With DD-PBE0 on HSE06 geometries, we obtain for Ga on Ti's site next to interstitial H in rutile TiO2 [P42/mnm] (charge -1, spin 1/2, about C1 symmetry, nucleus: Ti with 6 O at 1.95 to 2.04 Å, with the most spin) (remark: hardly checked against measurements for such a metal; the orbital term is left out, and may be large) an axial ⁴⁷Ti hyperfine coupling b (A∥ = a + 2b) of 10.6 MHz.
With r2SCAN on HSE06 geometries, we obtain for the vacancy–titanium complex (VO–TiMg) in MgO (charge -1, spin 3/2, about C4v symmetry, nucleus: Ti with 5 O at 2.23 to 2.36 Å, part of the defect and with the most spin) (remark: transition-metal guests' couplings missed their lab check; the orbital term is left out, and may be large; in a test radical the isotropic part was over 25% off the all-electron value) an axial ⁴⁷Ti hyperfine coupling b (A∥ = a + 2b) of 0.95 MHz.
With PBEsol on HSE06 geometries, we obtain for the titanium–fluorine complex (TiZr–FO) in monoclinic ZrO2 [P21/c, #14] (charge 0, spin 1/2, on the O site with 3 Zr at a mean 2.09 Å, about C1 symmetry, nucleus: Ti with 6 O at 2.03 to 2.27 Å and 1 F at 2.14 Å, part of the defect and with the most spin) (remark: transition-metal guests' couplings missed their lab check; the orbital term is left out, and may be large) an axial ⁴⁷Ti hyperfine coupling b (A∥ = a + 2b) of 14.8 MHz.